Simulation summary

Crystal  Functional  Remark  Exchange-mediated step-descent rate per path, 25 °C [s⁻¹]  Exchange-mediated step-descent rate per path, 100 °C [s⁻¹]  Exchange-mediated step-descent rate per path, 250 °C [s⁻¹]  Exchange-mediated step-descent rate per path, 400 °C [s⁻¹]
a single Sb adatom at a B step (with a triangular microfacet) of Au(111)  transition-state theory on PBEsol with r²SCAN+rVV10's prefactor  the same calculation in r2SCAN+rVV10 missed its lab check on barriers; the prefactor is assumed, and may be tenfold off  6.1e+08  3.3e+09  2.2e+10  6.3e+10